DFT results

formula  symmetry  system  theory  result
Li2Pb3Se4  C2/m  -  r2SCAN+rVV10  energy above hull 51 meV/atom; cohesive energy 3.46 eV/atom; density 7.02 g/cm³; formation energy with spin-orbit coupling -0.797 eV/atom
Mg(HSO4)2  P21/c  -  DFT (r2SCAN)  elastic constant (C11) 71.7 GPa; elastic constant (C12) 34.3 GPa; elastic constant (C13) 11.0 GPa; elastic constant (C22) 113 GPa; elastic constant (C23) 30.0 GPa; elastic constant (C33) 44.0 GPa
La2YSnN  P4/mmm  -  r2SCAN+rVV10  unscreened plasma energy of free electrons 4.08 eV; least unscreened plasma energy over polarisations 4.02 eV; lowest plasmon 11.65 eV; sunlight absorbed by an opaque piece 51 %; daylight through a 10 nm film 37 %; width of hyperbolic range 0.00 eV
Hf2NiSi2  C2/m  -  DFT (r2SCAN)  shear modulus 89.7 GPa; Young's modulus 230 GPa; Poisson ratio 0.28; density 10.1 g/cm³; hydrostatic bulk modulus 175 GPa; universal anisotropy index 0.43
Ni12InSb3  P4/mmm  -  DFT (r2SCAN)  states at the Fermi level 0.53 per eV per atom
Y5ZnTe4  I4/m  -  r2SCAN+rVV10  elastic constant (C11) 128 GPa; elastic constant (C12) 33.5 GPa; elastic constant (C13) 17.0 GPa; elastic constant (C33) 166 GPa; elastic constant (C44) 24.0 GPa; elastic constant (C66) 35.2 GPa
Hf6Co16Ge7  Fm-3m  -  DFT (r2SCAN)  energy of formation -0.39 eV/atom
Au6GaGe  P-1  -  DFT (r2SCAN)  states at Fermi level with spin-orbit coupling 0.26 per eV per atom
FrLaHgS3  Cmcm  -  r2SCAN+rVV10  calculated least direct gap 2.26 eV; calculated band gap with spin-orbit coupling 2.21 eV; calculated least direct gap with spin-orbit coupling 2.21 eV
CaSc3Au4  R-3m  -  DFT (r2SCAN)  unscreened plasma energy of free electrons 4.68 eV; least unscreened plasma energy over polarisations 4.01 eV; lowest plasmon 11.82 eV; plasmonic quality −ε1/ε2 at 633 nm 0.55; sunlight absorbed by an opaque piece 38 %; daylight through a 10 nm film 55 %
Y2RhIrSi2  Pmc21  Mössbauer hyperfine parameters of 193Ir  DFT (r2SCAN)  isomer shift against Ir metal (Ir) 0.48 mm/s
Cs4Pd(PO4)2  P-1  -  DFT (r2SCAN)  electron mass (at 12° from [10−1]) 16 m_e
BaPaBr6  C2/m  -  r2SCAN+rVV10 shifted to the HSE06 gap  onset of direct absorption at 1 per μm 4.45 eV; calculated onset above band gap 1.24 eV; onset of direct absorption at 10 per μm 5.74 eV; direct absorption at 589 nm 0.00 per μm; efficiency of an ideal solar cell 0.5 μm thick by direct absorption 0.2 %
ordered Rb0.5Na0.5CdBr3  R3  -  r2SCAN+rVV10 shifted to the HSE06 gap  refractive index at long wavelengths 1.90; electronic permittivity 3.62; refractive index at 589 nm 1.97; birefringence at long wavelengths 0.002; birefringence at 589 nm 0.004; Abbe number 16
Sr2CaInO  P4/mmm  -  r2SCAN+rVV10  shear modulus 32.6 GPa; Young's modulus 79.4 GPa; Poisson ratio 0.22; density 4.40 g/cm³; hydrostatic bulk modulus 46.3 GPa; universal anisotropy index 0.53
ErRu2Si2  I4/mmm  -  DFT (r2SCAN)  states at the Fermi level per eV per atom of its element (Er 5d) 0.53; states at the Fermi level per eV per atom of its element (Ru 4d) 0.49; states at the Fermi level per eV per atom of its element (Si 3p) 0.17
Nb3MoGa  Imma  -  DFT (r2SCAN)  field gradient Vzz (Mo) 0.58 ×10²¹ V/m²; field gradient's asymmetry (Mo) 0.11; quadrupole coupling size (Mo) 0.306 MHz; highest NQR line (Mo) 0.092 MHz
K2LaUTe4  P2/m  -  hybrid DFT (HSE06)  calculated least direct gap 1.22 eV
InVSbF6  P3  -  r2SCAN+U+rVV10  electron density of states mass 0.90 m_e; effective density of conduction states at 300 K 2.1e+19 per cm³; distance to the next conduction band of its spin 0.88 eV; distance to the conduction bottom of the other spin 0.04 eV; hole mass 17 m_e; hole density of states mass 7.5 m_e
YAu4In  P4/mmm  -  DFT (r2SCAN)  interband ε2 (0.5 eV) 86; interband ε2 (0.75 eV) 54; interband ε2 (1 eV) 44; interband ε2 (1.25 eV) 39; interband ε2 (1.5 eV) 23; interband ε2 (2 eV) 11
ZrPtAu  I4mm  -  DFT (r2SCAN)  energy of formation -0.96 eV/atom
SrCuZn2  R3m  -  DFT (r2SCAN)  mean Bader charge (Sr) 1.34 e; mean Bader charge (Cu) -0.61 e; mean Bader charge (Zn) -0.36 e
Sc6Ge2SiSe3  C2/m  -  DFT (r2SCAN)  states at the Fermi level 0.15 per eV per atom
EuHgGeSe4  Ama2  -  r2SCAN+rVV10  nearest neighbours (Ge–Se) 2.34 Å; nearest neighbours (Hg–Se) 2.57 Å; nearest neighbours (Eu–Se) 3.10 Å